Simulation summary

| compound | symmetry | system | method | remark | result |
|---|---|---|---|---|---|
| amorphous In-Ga-Zn oxide (In:Ga:Zn = 10:1:1) | - | O atom (neighbours In at 2.05 Å (which has 4 O), Zn at 2.08 Å (5 O), In at 2.20 Å (6 O), In at 2.26 Å (6 O); 1.77 Å from the defect) at an O vacancy (charge +2; the missing O was bonded to 4 In; nearest metals In at 2.0 Å, In at 2.2 Å, In at 2.3 Å, In at 2.3 Å and Ga at 3.4 Å) | HSE06 on r2SCAN geometries | such values missed their lab check; a learned potential made the glass | quadrupole coupling C_Q of ¹⁷O -2.58 MHz; field-gradient asymmetry η 0.65 |
| P21/c monoclinic phase of ZrO2 with Al dopants at 12.5% of cation sites and charge-neutralizing O vacancies at 3.12% of sites | - | clamped to the polar phase's (001) plane at 0% biaxial strain, in its own lowest orientation, one quasi-random Zr28Al4O62 cell | r2SCAN+rVV10 | - | volume per cation site 34.17 Å³; mean in-plane stress (positive if tensile) 1.6 GPa |
| 4H-SiC | - | S-for-C substitution adjacent to the C vacancy, in its lowest form at each charge | HSE06 | its two charges lie on unlike sites or axes; not checked against measurements | transition level above valence band (+1/0) 1.69 eV; pressure coefficient of the transition level's height above the valence band (+1/0) 4 meV/GPa; pressure coefficient of the transition level's depth below the conduction band (+1/0) -2 meV/GPa |
| (0001) surface of β-Si3N4 with NH2 and NH coverages of 6.0 and 6.0 nm⁻² | - | C atom (bonded to 3 H and O; one of 4 alike) of intact adsorbed Ti(OMe)4, coverage 0.67 per nm² | r2SCAN ΔSCF on r2SCAN+rVV10 geometries | not checked against measurements | core-level C 1s binding-energy shift (relative to C bonded to 3 H and O in gaseous Ti(OMe)4) -1.31 eV; initial-state part of the C 1s shift (relative to C bonded to 3 H and O in gaseous Ti(OMe)4) -0.51 eV; final-state (screening) part of the C 1s shift (relative to C bonded to 3 H and O in gaseous Ti(OMe)4) -0.80 eV |
| monoclinic (P21/c) HfO2 with Tm on 6.25% of the cation sites and compensating vacancies on 1.56% of the O sites | - | stress-free, one quasi-random Hf30Tm2O63 cell | r2SCAN | not checked against measurements | energy relative to the polar Pca21 phase -52.8 meV per formula unit |
| quartz (SiO2) | No. 154 | interstitial Ir atom, charge 0, spin 1/2, about C1 symmetry, nucleus: O with 2 Si at 1.61 to 1.62 Å, 3.37 Å from the atom with the most spin | PBEsol on HSE06 geometries | - | isotropic ¹⁷O hyperfine coupling a -2.48 MHz; axial ¹⁷O hyperfine coupling b (A∥ = a + 2b) -1.32 MHz; quadrupole coupling eQVzz/h of ¹⁷O -5.21 MHz; net spin on the atom (in its Voronoi cell) 0.011 electrons |
| gas-phase dissociative electron attachment e⁻ + Si(SiMe3)Cl3 → SiCl3⁻ + SiMe3 | - | - | CCSD(T)//ωB97X-D3(BJ) | not checked against measurements | thermochemical threshold energy at 0 K 0.70 eV |
| diamond-cubic Ge | - | Pt on a lattice site, at the measured lattice, charge +1, spin 1/2, about C3v symmetry, nucleus: Ge with 4 Ge at 2.44 to 2.46 Å, 4.05 Å from the atom with the most spin, mean of 3 alike | PBEsol on HSE06 geometries | sensitive to the k-mesh; rough, as it's sensitive to the k-mesh; the isotropic part lacks core polarization | isotropic ⁷³Ge hyperfine coupling a -22.3 MHz; axial ⁷³Ge hyperfine coupling b (A∥ = a + 2b) -1.56 MHz |
| substitutional H on an O site in amorphous indium germanium oxide (In/Ge = 5/1) | - | Fermi level at the conduction band minimum, against ½O2 and ½H2 | DD-PBE0 | a learned potential made the glass; not checked against measurements; some of its traps are shallow in r2SCAN, and may ionise in a larger cell | standard deviation over sites of the formation energy (charge -1) 0.74 eV |
| metathesis reaction AlH2(CH3) + SiH4 → AlH3 + SiH3CH3 in the gas phase | - | - | transition-state theory with Eckart tunneling on ωB97M-V//ωB97X-D3(BJ) | not checked against measurements | log10 of the reaction probability per collision (100 °C, high-pressure limit) -17.9; log10 of the reaction probability per collision (200 °C, high-pressure limit) -15.0; log10 of the reaction probability per collision (300 °C, high-pressure limit) -13.1; log10 of the reaction probability per collision (400 °C, high-pressure limit) -11.8 |
| gaseous Sn(dmamp) | - | name: (1-dimethylamino-2-methyl-2-propoxo)tin | G0W0@ωB97X-D3(BJ)//ωB97X-D3(BJ) | not checked against measurements | binding energy of occupied level 25 (counted from the highest, with levels of like energy grouped) 24.4 eV; binding energy of occupied level 26 (counted from the highest, with levels of like energy grouped) 28.9 eV; binding energy of occupied level 27 (counted from the highest, with levels of like energy grouped) 29.7 eV |
| reaction SiH3Cl* → SiH3* + Cl* on Si-terminated MnP-type RhSi(011) (axes b < a < c) precovered with 12.6 Si per nm² | - | 1.58 nm² cell | harmonic transition-state theory on r2SCAN+rVV10//rev-vdW-DF2 | the same calculation in rev-vdW-DF2 missed its lab check on clean surfaces' barriers; the surface itself rearranges; the search may have missed a lower arrangement of the layer | log10 of the backward rate constant in s⁻¹ (300 °C, per site at unit coverages) -0.2 |